Calculated properties

amorphous Ga-Zn oxide (Ga:Zn = 1:2), Zn atom (bonded to 4 O at 1.92 to 2.05 Å), defect-free, quenched sample 3; r2SCAN (remark: such values missed their lab check; a learned potential made the glass); electric quadrupole interaction constant C_Q(⁶⁷Zn): 24.3 MHz; quadrupolar asymmetry parameter η<sub>Q</sub>: 0.53
amorphous indium zinc oxide with an atomic In:Zn ratio of 1:5, Zn atom (bonded to 4 O; 3.25 Å from the defect) at interstitial H (charge -1; as H on metal; nearest metals Zn at 1.6 Å, Zn at 1.8 Å, Zn at 2.2 Å, Zn at 3.3 Å and Zn at 3.3 Å); r2SCAN (remark: such values missed their lab check; a learned potential made the glass; usually not the lowest form at this charge; includes a lasting rearrangement of the glass); electric quadrupole interaction constant C_Q(⁶⁷Zn): -15.2 MHz; quadrupolar asymmetry parameter η<sub>Q</sub>: 0.66
amorphous Ga-Zn oxide (Ga:Zn = 1:5), Zn atom (bonded to 4 O at 1.93 to 1.99 Å) (the lower in coupling of 2 such), defect-free, quenched sample 4; r2SCAN (remark: such values missed their lab check; a learned potential made the glass); electric quadrupole interaction constant C_Q(⁶⁷Zn): 14.1 MHz; quadrupolar asymmetry parameter η<sub>Q</sub>: 0.63
amorphous indium zinc oxide with an atomic In:Zn ratio of 1:3, Zn atom (bonded to 5 O; to 4 O without the defect; 2.73 Å from the defect) at an O vacancy (charge +2; the missing O was bonded to 1 In and 3 Zn; nearest metals Zn at 2.3 Å, In at 2.3 Å, Zn at 2.6 Å, Zn at 2.7 Å and Zn at 2.7 Å); r2SCAN (remark: such values missed their lab check; a learned potential made the glass); electric quadrupole interaction constant C_Q(⁶⁷Zn): 25.4 MHz; quadrupolar asymmetry parameter η<sub>Q</sub>: 0.49